DFT results

trigonal C5V6
functional: DFT-r2SCAN
net magnetic moment: 0.00 μB per atom

hexagonal C2GeHfTa2 (space group P6_3/mmc)
functional: DFT-r2SCAN
net magnetic moment: 0.00 μB per atom

triclinic Ca2Hf2Lu6Te15 (space group P-1)
functional: DFT-r2SCAN
net magnetic moment: 0.00 μB per atom

monoclinic Ca8GeHf3O16 (space group P2_1/m)
functional: DFT-r2SCAN
net magnetic moment: 0.00 μB per atom

tetragonal BaHf3Te3Y2 (space group I4/mmm)
functional: DFT-r2SCAN
net magnetic moment: 0.00 μB per atom

orthorhombic AgHfIrS4 (space group Imma)
functional: r²SCAN+rVV10
net magnetic moment: 0.00 μB per atom

trirutile O6Ta2V
functional: DFT-HSE06
net magnetic moment: 0.00 μB per atom

orthorhombic FeSiW (space group Pnma)
functional: DFT-r2SCAN
net magnetic moment: 0.00 μB per atom